ThAu2Sn [Fm-3m] was studied in r²SCAN, where its net magnetic moment equals 0.00 μB/atom.